Simulation summary

solid Pd(C8H5F3NO)2 (C8H5F3NO has SMILES [O-]C(=Cc1ccccn1)C(F)(F)F), molecular crystal, space group P-1, 2 formula units per primitive cell; rev-vdW-DF2 (remark: this method missed its lab check on differences between like compounds; this functional's sublimation energies depend on the pseudopotentials); static sublimation energy without vibrational contributions: 147.8 kJ mol⁻¹; estimated sublimation enthalpy ΔH_sub at 298 K (static ΔE_sub − 2RT): 142.8 kJ mol⁻¹; E_coh (relative to isolated molecules at the in-crystal geometry): 149.6 kJ mol⁻¹; ΔE_relax (isolated molecule, crystal geometry → optimized geometry): -1.9 kJ mol⁻¹
solid Ga(C7H13N2)(Me)2 (C7H13N2 has SMILES CN=C(C)C=C(C)[N-]C), molecular crystal, space group Pmmn, 2 formula units per primitive cell, hypothetical packing copied from the Al analogue; PBE0-D4//rev-vdW-DF2 (remark: the same calculation in rev-vdW-DF2 missed its lab check on differences between like compounds); static sublimation energy without vibrational contributions: 95.4 kJ mol⁻¹; ΔH_sub(298 K): 90.1 kJ mol⁻¹; D4 vdW part of the vibrationless sublimation energy: 95.3 kJ mol⁻¹